First-principles data

Task: estimate the r2SCAN+U, quasi-harmonic to first order result for Sr6Ni5O15 (R32).
Answer: coefficient of linear thermal expansion (CLTE) in the c direction at 300 K from r2SCAN with a Hubbard U correction 9.1 ppm/°C

Q: What does r2SCAN give for Ti3Ru2O11 (P-1)?
A: The E_f is -2.26 eV/atom.

Task: estimate the r2SCAN result for Cs2SnBrCl5 (I4mm).
Answer: E_f -1.74 eV/atom

Q: What does fully quasi-harmonic phonons in HSE06 (with r2SCAN's k-mesh correction) give for Mg4B6O12S (I-43m)?
A: The mean linear thermal expansivity at T = 300 K from fully quasi-harmonic HSE06 phonons is 2.7 ppm/°C.

Q: What does Boltzmann equation in the hybrid HSE06, with Cu's mass set to 23 give for rhombohedral CuScO2 (temperature: 300, mass of: Cu, mass: 23.0)?
A: The direction-averaged lattice thermal conductivity κ_lat at 300 K from the HSE06 phonon BTE with one element's atomic mass altered is 36.32 W m⁻¹ K⁻¹, the largest principal value of the HSE06 BTE lattice thermal conductivity tensor at 300 K after mass substitution on one element is 51.30 W m⁻¹ K⁻¹, the smallest principal value of the HSE06 BTE lattice thermal conductivity tensor at 300 K with the mass of one element artificially altered is 28.83 W m⁻¹ K⁻¹, the κ_ph along the most conductive direction divided by κ_ph along the least conductive at 300 K (Peierls–Boltzmann equation, HSE06, one element's mass artificially changed) is 1.78, the directionally averaged lattice thermal conductivity of the isotopically pure crystal at 300 K from the Boltzmann transport equation using HSE06, with an altered atomic mass for one element is 36.63 W m⁻¹ K⁻¹ and the mean relative phonon linewidth at 300 K (BTE, HSE06, one element's mass changed) is 1.32 %.

Task: estimate the HSE06 result for NaTlMg6Se2S6 (Fm-3m).
Answer: theoretical bandgap energy 1.82 eV

Q: What does HSE06 give for Lu6IrO12 (R-3)?
A: The theoretical bandgap energy is 1.97 eV.

Task: estimate the r2SCAN result for Ag2Be6GaAlO10 (Pm).
Answer: mean free path above which phonons carry half of the heat at 300 K (Boltzmann transport, r²SCAN) 39.8 nm and 4ph scattering rate Γ_4ph normalised by the total rate for heat-carrying modes at 300 K (BTE with r2SCAN force constants) 5.2 %